rev-vdW-DF2 predicts that the band of the antisymmetric C-H stretch of CH3 bonded to C (6 modes per cell) at the reacting site after the step O-H* + Hf(NEtMe)4 → O-Hf(NEtMe)3* + HNEtMe on alpha-cristobalite SiO2 (101) surface carrying 4.9 × 10¹⁴ single silanols/cm² (in-plane cell area of 1.6 nm²) (remark: such values missed their lab check in r2SCAN+rVV10; the product may have lower forms) has a harmonic vibrational frequency (intensity-weighted average) of 3007 1/cm.
PBEsol gives the band of the twist of CH2 bonded to two C (one mode per cell) at the reacting site after the step Si-H* + Si(nPr)(OMe)3 → Si-Si(nPr)(OMe)2* + MeOH on H–Si(100)(2×1) with one Si–H bond per dimer atom (in-plane cell area of 1.2 nm²) (remark: the product may have lower forms) a harmonic frequency of 1264 1/cm.